According to G₀W₀@r²SCAN, Ga4SeS5 (Pmm2) has a calculated excess of the least direct gap over the band gap by G0W0, before the exciton of 0.00 eV.
At the G₀W₀@r²SCAN level, hexagonal Ba3Ta6Si4O26 (P-62m) shows a calculated excess of the least direct gap over the band gap by G0W0, before the exciton of 0.00 eV.
According to G₀W₀@r²SCAN, rhombohedral Ba3Ge2O4Te3 (R3m) has a calculated excess of the least direct gap over the band gap by G0W0, before the exciton of 0.00 eV.
At the G₀W₀@r²SCAN level, K2HfCl6 (R-3) shows a calculated excess of the least direct gap over the band gap by G0W0, before the exciton of 0.00 eV.
At the G₀W₀@r²SCAN level, monoclinic CsPH2 (P2_1) shows a calculated excess of the least direct gap over the band gap by G0W0, before the exciton of 0.13 eV.
According to G₀W₀@r²SCAN, rhombohedral Lu3RhO6 (R-3) has a calculated excess of the least direct gap over the band gap by G0W0, before the exciton of 0.00 eV.
According to G₀W₀@r²SCAN, orthorhombic CdSnSBr2 (Cmcm) has a calculated excess of the least direct gap over the band gap by G0W0, before the exciton of 0.09 eV.
According to G₀W₀@r²SCAN, monoclinic CaP2N4 (P2_1) has a calculated excess of the least direct gap over the band gap by G0W0, before the exciton of 0.08 eV.
According to G₀W₀@r²SCAN, LiLa2NbO6 (R-3) has a calculated excess of the least direct gap over the band gap by G0W0, before the exciton of 0.09 eV.
According to G₀W₀@r²SCAN, monoclinic RbAlS2 (C2/c) has a calculated excess of the least direct gap over the band gap by G0W0, before the exciton of 0.00 eV.
At the G₀W₀@r²SCAN level, trigonal BaMgAsH (P3m1) shows a calculated excess of the least direct gap over the band gap by G0W0, before the exciton of 0.39 eV.
According to G₀W₀@r²SCAN, orthorhombic KMg2InCl6 (Pmn2_1) has a calculated excess of the least direct gap over the band gap by G0W0, before the exciton of 0.03 eV.
According to G₀W₀@r²SCAN, NaLaS2 (R3m) has a calculated excess of the least direct gap over the band gap by G0W0, before the exciton of 0.32 eV.
At the G₀W₀@r²SCAN level, rhombohedral Ba2AsBr (R-3m) shows a calculated excess of the least direct gap over the band gap by G0W0, before the exciton of 0.00 eV.
At the G₀W₀@r²SCAN level, monoclinic Ti2N2BrCl (Pc) shows a calculated excess of the least direct gap over the band gap by G0W0, before the exciton of 0.06 eV.
At the G₀W₀@r²SCAN level, tetragonal Cs2(N3)Br (P4/mbm) shows a calculated excess of the least direct gap over the band gap by G0W0, before the exciton of 0.00 eV.